Calculated properties

TPSS gives HfZrGe2 (space group R-3m) a density of states within about 0.2 eV of the Fermi level of 0.255 states/eV per atom and a mean Fermi velocity of 4.879 10⁵ m/s.

optB88-vdW gives Ni₅Au (space group #123) a density of states within about 0.2 eV of the Fermi level of 1.591 states/eV per atom, a spin polarisation near the Fermi level of -76.18 % and a largest spin moment on one atom of 0.615 μB.

hybrid DFT (HSE06) gives IrPt (space group R-3m) a density of states within about 0.2 eV of the Fermi level of 0.987 states/eV per atom and a mean Fermi velocity of 6.104 10⁵ m/s.

optB86b-vdW gives Zn₅InTe (space group #123) a density of states within about 0.2 eV of the Fermi level of 0.334 states/eV per atom.

DFT (LDA) predicts that FeCoNi₂ (space group #123) (+1% isotropic strain within the (001) plane) has a density of states within about 0.2 eV of the Fermi level of 0.878 states/eV per atom, a mean Fermi velocity of 2.940 10⁵ m/s, a spin polarisation near the Fermi level of -44.83 %, a largest spin moment on one atom of 2.540 μB, an energy relative to the unstrained cell of 2.264 meV/atom and a mean in-plane stress, positive in tension of 3.311 GPa.

DFT-PBEsol predicts that HfPd₄Au (space group #216) has a density of states within about 0.2 eV of the Fermi level of 0.413 states/eV per atom, a shear modulus (Hill average) of 72.39 GPa, a Young's modulus (Hill average) of 193.3 GPa, an elastic constant C11 of 271.8 GPa, an elastic constant C12 of 156.7 GPa and an elastic constant C44 of 84.36 GPa.

DFT (r2SCAN) gives AlBAsSb (space group #25) (+1.5% [001] uniaxial strain) a density of states within about 0.2 eV of the Fermi level of 0.042 states/eV per atom, an energy relative to the unstrained cell of 1.934 meV/atom and a uniaxial stress, positive in tension of 1.994 GPa.

vdW-DF3-opt2 predicts that Nb2CP2 (space group C2/m) has a density of states within about 0.2 eV of the Fermi level of 0.300 states/eV per atom.

LAK predicts that Y₂Ru₃Ni (space group #166) has a density of states within about 0.2 eV of the Fermi level of 0.560 states/eV per atom.

DFT-PBEsol gives Ta₂Fe (space group #164) (under an applied pressure of 2.5 GPa) a density of states within about 0.2 eV of the Fermi level of 0.710 states/eV per atom.

optB86b-vdW predicts that In₄GaNSb₄ (space group #160) has a density of states within about 0.2 eV of the Fermi level of 0.204 states/eV per atom.

hybrid DFT (HSE06) gives Ga3NPSb (space group P3m1) (+2.25% shear strain between [0001] and [11-20]) a density of states within about 0.2 eV of the Fermi level of 0.079 states/eV per atom, an energy relative to the unstrained cell of 1.160 meV/atom and a shear stress of 0.835 GPa.

TPSS predicts that Sc3Bi2S (space group Immm) has a density of states within about 0.2 eV of the Fermi level of 0.432 states/eV per atom.

r2SCAN+SOC predicts that Mg4IrAgGe2 (space group P-6m2) has a density of states within about 0.2 eV of the Fermi level of 0.213 states/eV per atom.

SOGGA predicts that Ta₂Pb (space group #139) has a density of states within about 0.2 eV of the Fermi level of 0.426 states/eV per atom, a mean Fermi velocity of 5.247 10⁵ m/s, a shear modulus (Hill average) of 83.06 GPa, a Young's modulus (Hill average) of 213.3 GPa, an elastic constant C11 of 252.8 GPa and an elastic constant C12 of 146.0 GPa.

r2SCAN+rVV10 gives Cu₅Ag (space group #187) (remark: doubtful) a density of states within about 0.2 eV of the Fermi level of 0.301 states/eV per atom.